Q: What does mBJ give for Ba24Bi15O60(PO4) (R3m)?
A: The calculated band gap in mBJ is 2.42 eV.

Task: estimate the mBJ result for 4H-zinc sulfide.
Answer: calculated band gap in mBJ 3.71 eV
In the lab, it shows a band gap of 3.85 eV (4H).

Q: What does mBJ give for Ba12La7ScTi8Nb8O60 (P3m1)?
A: The calculated band gap in mBJ is 3.28 eV.